First-principles data

compound; space group; theory; E(lowest collinear) − E(noncollinear) [meV per magnetic atom]; non-collinear energy gain ΔE at fixed cell and atomic positions [meV per magnetic atom]; energy gain of noncoplanar order over the lowest coplanar or collinear state [meV per magnetic atom]; stabilization energy of the most stable spin configuration found, collinear or not, relative to the trial's own configuration [meV per magnetic atom]; resultant moment per magnetic site with spin orientations relaxed [μ_B]; magnetisation μ₀M with spins free to rotate [T]
BaLa2MnS5; I4/mcm; r²SCAN; 0.0; 0.0; 0.0; 0.0; 0.00; 0.00
LuMn4Al8; I4/mmm; r²SCAN; 0.0; 0.0; 0.0; 0.0; 0.00; 0.00